First-principles data

DFT-HSE06 predicts that Ra2Cu4AsP3 (Amm2) has a theoretical Eg of 0.00 eV.

DFT-PBEsol gives CaLa2Ga (P4mm) a theoretical Eg of 0.00 eV.

evGW0@PBEsol gives Na₂InAlSe₂S₂ (C2) a theoretical Eg of 3.77 eV.

HSE06+D3(BJ) predicts that PtSn₂S₅Se (P3m1) has a theoretical Eg of 1.02 eV.

RS-DDH gives ordered Mg₀.₂₅Cd₀.₇₅Te (P3m1) (+2% uniaxial strain along [1-100]) a theoretical Eg of 1.84 eV.

DFT-r2SCAN gives ScBiS₃ (R3c) (-0.8% uniaxial strain along [1-100]) a theoretical Eg of 1.87 eV.

DFT (LDA) gives Ti₃Sn₂S₅Se₅ (P3m1) (at 2 GPa) a theoretical Eg of 0.00 eV.

GW (G0W0 from r2SCAN) gives In₂AlGaSe₄ (C2) a theoretical Eg of 1.22 eV.

DFT-HSE06 predicts that RbKSc₂S₄ (P6̄m2) has a theoretical Eg of 2.83 eV.

GLLB-SC gives ordered Ba₀.₇₅Ca₀.₂₅Te (Cmmm) (+2% biaxial strain in the (001) plane) a theoretical Eg of 3.17 eV.

DFT-HSE06 predicts that W₂CSi (Pmm2) has a theoretical Eg of 0.00 eV.

DFT-HSE06 gives InAl3P2Sb2 (Cm) (+2% biaxial strain in the (001) plane) a theoretical Eg of 1.59 eV.

DD-RSH-CAM gives Sr2PtO4 (Cmmm) a theoretical Eg of 4.32 eV.

OFR2 gives NiCu2 (P-3m1) (+1.5% uniaxial strain along [11-20]) a theoretical Eg of 0.00 eV.

AM05 gives In₃GaAl₂N₆ (P3m1) (+2.4% biaxial strain in the (0001) plane, other dimensions held) a theoretical Eg of 0.52 eV.

r2SCANh gives Ga₃AlAs₃Sb (R3m) (+3.6% shear strain between [0001] and [1-100]) a theoretical Eg of 0.77 eV.